Computed values

BrLaN$_{2}$Th in P3m1; r2SCAN meta-GGA; volume per atom 22.1 Å³/atom